Within transition-state theory on HSE06-D3(BJ)//r2SCAN+rVV10, the etch step (*Si)3Si• + CHF3(g) → (*Si)3SiF + CHF2(g) (the dangling bond taking F from CHF3) on Si(111) terminated with one F per outermost Si atom (surface unit cell of 1.15 nm²) (remark: this method missed its lab check on barriers; semilocal DFT tends to lower or remove radicals' barriers) is found to have a log10 of the rate in s⁻¹ at which a free site reacts over the barrier with the gas at 1 Torr, 25 °C of -14.1, a log10 of the rate in s⁻¹ at which a free site reacts over the barrier with the gas at 1 Torr, 250 °C of -6.7, a log10 of the rate in s⁻¹ at which a free site reacts over the barrier with the gas at 1 Torr, 600 °C of -2.6, a log10 of the first-order rate constant in s⁻¹ for reaction of the adsorbed reactant at 25 °C of -6.0 and a log10 of the first-order rate constant in s⁻¹ for reaction of the adsorbed reactant at 250 °C of 2.1.